crystal  symmetry  system  theory  result
Ru4Pb3Si  R3  neutral Pb-on-Si antisite, 32-atom cell  LDA  calculated gap between filled and empty levels 0.000 eV
monoclinic SnGa4Se7  Pc, #7  neutral vacancy on the Ga sublattice (V_Ga) (site 3 of 4), simulation box of 24 atoms  LDA  calculated gap between filled and empty levels 0.000 eV
In3Ga3PAs5  Pmm2  Cd substituting for In (next to 2 As and 2 P), 1 in 6  PBEsol  calculated gap between filled and empty levels 0.000 eV
c-boron arsenide  -  As-site Ge (Ge_As), site fraction 1/16  rSCAN  calculated gap between filled and empty levels 0.000 eV
cubic SnOS  P213, #198  -  PBE  calculated gap between filled and empty levels 0.083 eV
orthorhombic Ga3PAsSb  Imm2, #44  Ga-site Pb (Pb_Ga) (next to 2 P and 2 Sb), with 16.7% lead  PBEsol  calculated gap between filled and empty levels 0.000 eV
cubic Ni20B6Sn3  Fm-3m, #225  Ni-site Fe (Fe_Ni) (3-fold site), site fraction 1/20  PBEsol  calculated gap between filled and empty levels 0.000 eV
orthorhombic MgZn3O4  I222, #23  O-site N (N_O), doped at 1 in 16, biaxially strained by -1.5% in the (100) plane  HSEsol  calculated gap between filled and empty levels 1.428 eV; net spin moment of the cell 1 μB; largest spin moment on one atom 0.575 μB
CdSiN2  R3m  -  PBE+D3  calculated gap between filled and empty levels 0.000 eV
trigonal Ga2AlP2As  P3m1, #156  P-site Sn (Sn_P) (next to 1 Al and 3 Ga), with 25% tin  LDA  calculated gap between filled and empty levels 0.000 eV
cubic NaSrIn3P4  P-43m, #215  neutral P-on-In antisite (P_In), simulation box of 36 atoms  PBE  calculated gap between filled and empty levels 0.041 eV
laitakarite (Bi4Se3)  -  -  PBE+D3(BJ)  calculated gap between filled and empty levels 0.024 eV